Computed values

## interstitial O in amorphous InGaZnO4 (cooled at 270 K/ps), charge -2, as an oxide ion, with O bonded to Zn at 2.05 Å, In at 2.11 Å, In at 2.12 Å, Zn at 2.21 Å
DFT-r2SCAN results
remark: a learned potential made the glass
highest harmonic LVM wavenumber of the defect in a rigid host: 512 cm-1
net charge on that O (Bader partitioning): -1.28 e